Computed values

When CsTlTaCl<sub>6</sub> (P3m1, #156) (-1.5% biaxial strain in the (0001) plane) is calculated with DFT-r2SCAN, the mean atomic volume is 29 A^3/atom.

We ran r2SCAN+D3(BJ) on C<sub>14</sub>N<sub>2</sub>H<sub>6</sub>SeS (P1, #1) (at 4.5 GPa) and found that its mean atomic volume is 9 A^3/atom.

When Ir6InAl (P4/mmm) is calculated with DFT-PBEsol, the mean atomic volume is 15 A^3/atom.

When SrPtTeO6 (P312) is calculated with DFT (LDA), the mean atomic volume is 14 A^3/atom.

When Hf<sub>3</sub>Ru<sub>2</sub>Fe (P4/mmm, #123) (at 12 GPa) is calculated with DFT-r2SCAN, the mean atomic volume is 15 A^3/atom.

When AuCuS (Cmcm, #63) is calculated with SOGGA11, the mean atomic volume is 19 A^3/atom.

When Mg<sub>2</sub>AgGaTe<sub>3</sub>Se (Cc, #9) is calculated with PET-OMat-S (machine-learned potential), the mean atomic volume is 31 A^3/atom.

We ran rev-vdW-DF2 on Nb<sub>2</sub>TaMoSe<sub>8</sub> (Pmm2, #25) and found that its mean atomic volume is 22 A^3/atom.

When chalcopyrite CdSnAs<sub>2</sub> is calculated with DFT-r2SCAN, the mean atomic volume is 28 A^3/atom.

When ordered ZnPbS<sub>0.5</sub>Se<sub>1.5</sub> (P3m1, #156) is calculated with DFT-PBEsol, the mean atomic volume is 28 A^3/atom.

We ran DFT-r2SCAN on ordered Ta<sub>1.5</sub>Nb<sub>0.5</sub>Mo (I4/mmm, #139) (I4/mmm order with 56% unlike pairs) and found that its mean atomic volume is 17 A^3/atom.

When B<sub>4</sub>N<sub>2</sub>PSb (Cm, #8) (-2% biaxial strain in the (100) plane) is calculated with GFN1-xTB (tight binding), the mean atomic volume is 11 A^3/atom.

We ran DFT-PBEsol on ordered Hf<sub>0.5</sub>Zr<sub>0.5</sub>SnS<sub>4</sub> (C2/m, #12) (+1.2% biaxial strain in the (001) plane) and found that its mean atomic volume is 23 A^3/atom.

We ran rMS-RPBEl on Ca2HfFeO6 (Fm-3m) and found that its mean atomic volume is 12 A^3/atom.

We ran r2SCAN+D3(BJ) on SiH<sub>2</sub>F<sub>2</sub> (C2/c, #15) (remark: doubtful) and found that its mean atomic volume is 12 A^3/atom.

We ran DFT-r2SCAN on CrAl<sub>4</sub> (I4/m, #87) (remark: doubtful: it relaxed to a cell whose proportions differ from the given one's by over 8%) and found that its mean atomic volume is 15 A^3/atom.